First-principles data

Calculations on a Pd2Ge contact to 3C-SiC (110) with r2SCAN with HSE06 band edges (remark: this method failed its lab check) yield an n-type SBH of 0.61 eV and a p-type SBH of 1.61 eV.
With r2SCAN+rVV10 with HSE06 band edges, we obtain for gold (111)/1L gallium selenide (remark: this method failed a lab check: a barrier's change between two contacts, against spectra) an n-type SBH of 1.082 eV and a p-type SBH of 1.906 eV.
With r2SCAN with HSE06 band edges, we obtain for a beryllium contact to beryllium telluride (001) (remark: this method failed a lab check: a barrier's change between two contacts on one III–V crystal; this method failed a lab check: a barrier's change between two nitrides or other such compounds on Si or Ge) an n-type SBH of 1.49 eV and a p-type SBH of 0.92 eV.
With r2SCAN with HSE06 band edges, we obtain for a ruthenium contact to 3C-SiC (001) (remark: this method failed its lab check) an n-type SBH of 0.59 eV and a p-type SBH of 1.63 eV.
Calculations on P-62m TaN(10-10) on Pnma LaScO3(001) with r2SCAN+rVV10 with HSE06 band edges (remark: this method failed a lab check: a barrier's change between two metals on one substrate) yield an n-type SBH of 1.96 eV and a p-type SBH of 3.88 eV.
With r2SCAN with HSE06 band edges, we obtain for a MoAl5 contact to germanium (111) (remark: this method failed its lab check) an n-type SBH of 0.68 eV and a p-type SBH of -0.03 eV.
With r2SCAN+rVV10 with HSE06 band edges, we obtain for a titanium nitride (100) [Fm-3m]/silver hexafluoroantimonate (100) [Ia-3] Schottky contact (remark: this method failed a lab check: a barrier's change between two metals on one substrate) an n-type SBH of 0.10 eV and a p-type SBH of 3.23 eV.
With r2SCAN with HSE06 band edges, we obtain for a WNi4 contact to aluminum nitride (0001) (remark: this method failed its lab check) an n-type SBH of 2.79 eV and a p-type SBH of 2.82 eV.
Calculations on YIr2 on c-BN(001) with r2SCAN with HSE06 band edges (remark: this method failed its lab check) yield an n-type SBH of 4.14 eV and a p-type SBH of 1.65 eV.
With r2SCAN with HSE06 band edges, we obtain for a TiIr contact to 3C-SiC (001) (remark: this method failed its lab check) an n-type SBH of 0.43 eV and a p-type SBH of 1.79 eV.
Calculations on Pm-3m LaSn3(110) on P3221 SiO2(01-11) with r2SCAN+rVV10 with HSE06 band edges (remark: this method failed a lab check: a barrier's change between two metals on one substrate) yield an n-type SBH of 2.70 eV and a p-type SBH of 5.17 eV.
With r2SCAN with HSE06 band edges, we obtain for a TiCu contact to c-BN (001) (remark: this method failed its lab check) an n-type SBH of 3.23 eV and a p-type SBH of 2.55 eV.
Calculations on a tantalum diboride contact to 3C-SiC (110) with r2SCAN with HSE06 band edges (remark: this method failed its lab check) yield an n-type SBH of 0.73 eV and a p-type SBH of 1.49 eV.
With r2SCAN with HSE06 band edges, we obtain for a chromium diphosphide contact to gallium nitride (10-10) (remark: this method failed its lab check) an n-type SBH of 1.01 eV and a p-type SBH of 2.14 eV.
Calculations on a Nb2AlC (0001) [P6_3/mmc]/indium monoselenide (0001) [P6_3/mmc] Schottky contact with r2SCAN+rVV10 with HSE06 band edges (remark: this method failed a lab check: a barrier's change between two metals on one substrate) yield an n-type SBH of 0.56 eV and a p-type SBH of 0.56 eV.
Calculations on a-Nb0.6La0.4O2.1/gallium nitride with r2SCAN with hybrid band edges (remark: a learned potential made the glass; this method failed a lab check: barrier for electrons) yield a conduction band discontinuity (Nb0.6La0.4O2.1 minus GaN) of 1.191 eV.